Computed values

Formula, Space group, System, Functional, Result, experimental value
tetragonal CdMgP₄Si₂, #82, -, DFT-r2SCAN, shear modulus μ 40 GPa; modulus of elasticity 104 GPa, -
tetragonal Al₅CuTe₈, #111, -, r²SCAN+rVV10, ΔEf -0.48 eV atom⁻¹, -
wolframite NiO₄W, -, (110) surface, r²SCAN+U, surface formation energy 1.00 J m⁻², -
γ-H₂Mg, -, -, r²SCAN+rVV10, shear modulus μ 37 GPa; modulus of elasticity 89 GPa, -
β′-LiNiO₄P, -, (010) surface, r²SCAN+U, surface formation energy 0.86 J m⁻², -
orthorhombic Ca₂O₄Pt, #55, -, DFT-HSE06, calculated band gap 2.87 eV, -
tetragonal CrFeMgO₄, #91, temperature: 300, r²SCAN+U, "r2SCAN+U BTE 4ph share of heat-carrying phonon scattering at T = 300 K 2.3 %; phonon mean free path at 50% cumulative lattice thermal conductivity at 300 K (BTE, r2SCAN+U) 156.9 nm", -
monoclinic Ca₂GaGeN, #11, -, Boltzmann equation in r²SCAN+rVV10, proportion of κ_lat due to interband phonon tunnelling at 300 K (r2SCAN with vdW interactions) 4.13 %; anisotropy factor κ_lat(max)/κ_lat(min) at T = 300 K from the BTE with the r2SCAN meta-GGA 2.10; smallest eigenvalue of the κL tensor at 300 K (r2SCAN-BTE) 2.35 W/(m·K); mode-averaged phonon linewidth normalized by frequency at 300 K in r2SCAN with van der Waals corrections 2.1 %; orientation-averaged phonon thermal conductivity at 300 K from r²SCAN Boltzmann transport calculations 3.93 W/(m·K), -
Cd4ZnSe5, R3m, -, DFT-r2SCAN, D_calc 5.48 g/cm3; energy relative to the most stable decomposition products 18 meV/atom; E_coh 2.60 eV atom⁻¹, -
pyrite-type N₂Si, -, -, "r²SCAN, of the electrons alone, at long wavelengths", n_max − n_min 0.000; refractive index (RI) 2.281, -
orthorhombic N₆WZr₃, #36, -, DD-r²SCANH with spin-orbit coupling, Eg^dir − Eg (DD-r2SCANH) 0.32 eV, -
rhombohedral AlSbTeZn, #160, "gap: HSE06, wavelength: 589, thickness: 500", "r²SCAN with spin-orbit coupling, by independent particles and with the shift to HSE06's gap", polarization anisotropy of the absorption onset with spin-orbit coupling 0.37 eV; absorption coefficient at 589 nm with SOC 0.73 per μm; solar cell efficiency limit η_max at 500 nm absorber thickness including spin-orbit interaction 17.2 %; ε∞ (IPA+SOC) 8.57, -
Nd2Ru3Pd, R-3m, -, DFT-r2SCAN, cell volume per atom 18.7 A^3/atom, -
ilmenite-type GeMgO₃, #148, -, "r²SCANh, of the electrons alone, at long wavelengths", n_max − n_min 0.076; refractive index (RI) 1.810, "GeMgO3 (phase not stated): refractive index 1.759 (at 589 nm, greatest principal value)"
MnSbSe2Cl, C2/m, -, DFT-r2SCAN, bulk modulus B0 29 GPa, -
Ti3PtN, Cmcm, -, r²SCAN+rVV10, cell volume per atom 13.6 A^3/atom, -